r2SCAN+U gives CoAuO2 (No. 166) (temperature: 300) a κL along c at 300 K (r2SCAN+U, phonon BTE) of 46.49 W/m-K.
HSE06 predicts that BeP2 (beryllium diphosphide) (No. 14) has a calculated band-gap energy of 1.73 eV.
r2SCAN gives a (210)-oriented TiIrSbO6 surface (No. 102) (remark: may be polar) a surface energy per unit area of 1.51 J/m^2.
r2SCAN+rVV10 gives the (011) surface of (ClF2)(PF6) (No. 2) (remark: may be polar) a surface energy per unit area of 0.33 J/m^2.
HSE06 predicts that TlCu2TaTe4 (No. 40) has a calculated direct gap Eg^dir of 1.46 eV.
r2SCANh gives RbSnBi (No. 20) a ΔHf of -0.35 eV/atom.
r2SCAN predicts that a (30-31)-oriented BaMg3Zn2 surface (No. 191) has a work function φ of 3.08 eV.
r2SCAN+U gives InMo(BO3)2 (R-3) a largest site-resolved magnetic moment of 1.83 Bohr magnetons, a saturation magnetization of 0.00 T and an energy advantage of parallel spin alignment over the best alternative arrangement of -1 meV per magnetic atom.
rev-vdW-DF2 predicts that Bi(CO3)F (No. 38) has a mass density of 6.18 g/cm3 and a formation energy ΔEcp relative to the most competing phases of 1 meV atom⁻¹.
r2SCAN predicts that IrPtP4 (P21/c) (temperature: 300) has a lattice contribution to the thermal conductivity at 300 K, maximized over direction (Boltzmann equation, r2SCAN functional) of 49.70 W/m-K, an average lattice thermal conductivity κL at 300 K without isotope scattering (Boltzmann transport equation, r2SCAN) of 44.13 W/m-K, a 4-phonon to total scattering rate ratio for heat-carrying modes (phonon BTE, r2SCAN, 300 K) of 1.8 %, a κ-weighted median phonon MFP (r2SCAN, BTE, 300 K) of 257.3 nm, an a-axis lattice thermal conductivity at 300 K (r2SCAN, phonon BTE) of 37.42 W/m-K and a lattice contribution to the thermal conductivity along b at 300 K (Boltzmann transport, r2SCAN meta-GGA) of 49.70 W/m-K.
r2SCAN predicts that AuInO2 (No. 166) has a ΔHf of -1.17 eV/atom.
r2SCAN+rVV10 predicts that BiCd2SbI4 (No. 10) has a compression modulus of 19 GPa.
r2SCAN gives the (211) surface of Ba4GaAl5WO16 (I-4m2) a surface energy per unit area of 1.10 J/m^2.
r2SCAN, with independent particles predicts that La6Ga24Sb29 (P-3m1) (gap: HSE06, wavelength: 365, period: 100, width: 30, height: 150) has a 365 nm refractive index (RI) of the film of 3.75 and a 365 nm k value of the film of 2.23.
Boltzmann equation in the hybrid HSE06 predicts that AlMoO3 (No. 161) (temperature: 300) has an average phonon broadening relative to mode frequency at 300 K from the BTE with the HSE06 hybrid functional of 1.55 % and a fractional contribution of the wave-like channel to κph at T = 300 K (BTE, HSE06 force constants) of 3.14 %.
r2SCAN+U predicts that Sr5Cu2O8 (No. 139) has a ΔHf of -2.30 eV/atom.
r2SCAN gives MnNi4Ga2Al (R-3m) a mean atomic volume of 11.9 A^3/atom.
r2SCAN+U gives PbMoO4 (lead molybdate) (No. 14) a mass density of 7.27 g/cm3 and a formation energy ΔEcp relative to the most competing phases of 53 meV atom⁻¹. Experiment gives PbMoO4 (scheelite type, I41/a) a density of 6.9 g/cm³ (single crystal).
r2SCAN predicts that the (110) surface of Sn4S5 (I4/m) has a work function φ of 4.88 eV.
PBEsol, with HSE06's band energies gives As2Te2Se (No. 166) (carriers: electrons) an electron mobility μe along the most favorable axis, from full electron–phonon matrix elements of 2000 cm² V⁻¹ s⁻¹, a μe ⊥ c of 2000 cm² V⁻¹ s⁻¹, an electron mobility μn parallel to c (tetragonal, trigonal or hexagonal symmetry) of 540 cm² V⁻¹ s⁻¹, a weighted electron mobility μ(m*_DOS/me)^(3/2) of 91 cm² V⁻¹ s⁻¹, a τm (electrons) of 110 fs and an n-type Seebeck coefficient magnitude predicted by that model for 10¹⁸ carriers/cm³ of 230 uV/K.
r2SCAN gives TiSn3O8 (No. 65) a ΔHf of -2.21 eV/atom.
r2SCAN gives CsHgInSe3 (C2/c) a magnetic moment of 0.00 μB/atom.
AMSET (on r2SCAN's bands) gives Sr2LaAlGe2O9 (No. 15) a photodiode electron mobility μn of 27.7 cm² V⁻¹ s⁻¹ and a photodiode hole mobility μh of 0.5 cm² V⁻¹ s⁻¹.
r2SCAN gives a (010)-oriented NaMgBr3 surface (No. 62) (another cut) a surface energy per unit area of 0.28 J/m^2.